| crystal | space group | system | method | remark | result | measured |
|---|---|---|---|---|---|---|
| Mg3CdO4 | Amm2 | - | PBEsol | - | V/N 13.5 Å^3/atom | - |
| Al4Mo | Immm | - | RPBE | - | net magnetization 0.09 μB/atom | - |
| Ag8Cs2Te3Se3 | Pmm2 | - | PBEsol | - | V/N 26.1 Å^3/atom | - |
| MgHf2O5 | Cmcm | -1.6% uniaxial strain along [010] | SevenNet-0 (machine-learned potential) | - | total energy per atom referenced to zero strain 2.016 meV atom⁻¹; uniaxial tensile stress (negative in compression) -2.950 GPa | - |
| fcc aluminum | - | - | PET-OMAD-S (machine-learned potential) | - | K0 81 GPa | bulk modulus = 76 GPa (polycrystal, average value) |
| Cd6SeSTe4 | P3 | +2.4% uniaxial strain along [1-100] | r2SCAN | - | V/N 32.6 Å^3/atom | - |
| Ge3Si | P3m1 | - | PBEsol | - | calculated bandgap energy 0.21 eV | - |
| LaB2O4Cl | P-1 | at 8 GPa | r2SCAN | doubtful | mh* (harmonic average over directions) 2.032 m_e | - |
| Ta3Co8Al | R3m | at 5 GPa | PW91 | - | DOS within ~0.4 eV of EF 1.325 states/eV per atom | - |
| AuYAg2Cl6 | Fm-3m | - | PBE | - | theoretical density 4.054 g/cm3; mean NN distance 2.837 Å; a-axis length 10.54 Å; mean bond length between the Ag site and its 12 nearest neighbours 3.726 Å | - |
| TaZrYLu | Pmm2 | -1.5% biaxial strain in the (001) plane | revTPSS | - | DOS within ~0.2 eV of EF 1.137 states/eV per atom; mean magnitude of the group velocity on the Fermi surface 2.394 10⁵ m/s | - |
| Ni9Pt2Fe | P4/mmm | +2% uniaxial strain along [001] | EAM (force field) | - | total energy per atom referenced to zero strain 1.408 meV atom⁻¹; uniaxial tensile stress (negative in compression) 2.051 GPa | - |